[transition-state theory on optB88-vdW//r²SCAN+rVV10] amorphous SiO₂ dried to 1.4 free OH per nm², with strained Si atoms exposed, reaction O-H* + GeCl4 → O-GeCl3* + HCl, 1.45 nm² cell, gas at 10 Pa (remark: r2SCAN+rVV10 missed its lab check on sticking probabilities; one patch of a glass that a learned potential made; the slab has a lower form): log10 of the net rate per site in s⁻¹, ignoring competing reactions (150 °C) = -5.1, log10 of the net rate per site in s⁻¹, ignoring competing reactions (250 °C) = -4.2, log10 of the net rate per site in s⁻¹, ignoring competing reactions (350 °C) = -3.6, log10 of the net rate per site in s⁻¹, ignoring competing reactions (450 °C) = -3.1